Simulation summary

| Formula | Space group | Functional | Net magnetic moment [μB per atom] |
|---|---|---|---|
| Bi2ZnTiO6 | P1 | r2SCAN+D4 | 0.0 |